DFT results

C on O's site with added H near the interface of amorphous Al2O3 on amorphous InGaZn4O7, 1.9 Å into the amorphous InGaZn4O7 from interface 1 / HSE06 hybrid DFT (remark: one site in one model; includes a wider rearrangement of the stack; an unsure charge correction; the passivant doesn't stay bonded at the defect; not checked against measurements) / binding energy (positive if bound) relative to interstitial H 6.9 Å into the amorphous InGaZn4O7 (Fermi level at the VBM of amorphous InGaZn4O7): -0.50 eV / binding energy (positive if bound) relative to interstitial H 6.9 Å into the amorphous InGaZn4O7 (Fermi level at mid-gap of amorphous InGaZn4O7): -0.50 eV